| Crystal | Symmetry | System | Functional | Result |
|---|---|---|---|---|
| (100)-oriented ordered Mg₀.₂Cd₀.₄Zn₀.₄S surface | #44 | 7.9 Å thick layer | HISS+SOC | theoretical minimum direct energy gap 3.483 eV |
| CaRuO₃ | - | film with its surfaces parallel to the (001) planes, ca. 8 Å thick, outermost oxygen exchanged for selenium | HSE06 | theoretical band-gap energy 0.00 eV |